DFT results

NaBr3 (Pnma) by r2SCAN+rVV10 shifted to the HSE06 gap → refractive index extrapolated to infinite wavelength 2.12, ε$_{inf}$ 4.50, refractive index n (λ = 589 nm) 2.31, static electronic birefringence 0.805, birefringence (λ = 589 nm) 1.058, ν$_d$ 7.0
LaFeWO$_6$ (Pc, monoclinic) by r2SCAN+U → zz component of the W electric-field-gradient tensor in its principal axis system -2.42 ×10²¹ V/m², η$_Q$(W) 0.29